Computed values

r²SCAN predicts that Y4Si2O7N2 [P21/c] has an E_form of -3.21 eV per atom. In the lab, MgS (niningerite, Fm-3m) shows a formation enthalpy of -348 kJ/mol (298.15 K). HSEsol predicts that NiAs-type MgS [P63/mmc] has an E_form of -1.60 eV per atom. r2SCAN+rVV10 predicts that CaHgO2 [R-3m] has an E_form of -1.96 eV per atom. r²SCAN gives Mg4HfSn4GeF30 [P1] an E_form of -3.18 eV per atom.